Formula  Symmetry  Theory  Electric field gradient V_zz at Rb [×10²¹ V/m²]  Asymmetry parameter of the electric field gradient at Rb  Magnitude of the Rb quadrupole coupling constant [MHz]  Rb NQR frequency ν_NQR (highest line) [MHz]  Electric field gradient V_zz at Th [×10²¹ V/m²]  Asymmetry parameter of the electric field gradient at Th
Rb₂ThI₄Br₂  C2/m  r2SCAN+rVV10  -1.98  0.07  6.41  3.21  -15.8  0.24